Task: estimate the HSE06 result for anti-bixbyite zinc nitride.
Answer: calculated band gap 0.9 eV
Experimentally, Zn3N2 (Ia-3) has an optical gap of 1.52 eV (film, direct transition assumed, optical absorption).

Q: What does GW (G0W0 from r2SCAN) give for Ba(PF6)2 (space group P-4m2)?
A: The calculated band gap is 13.3 eV.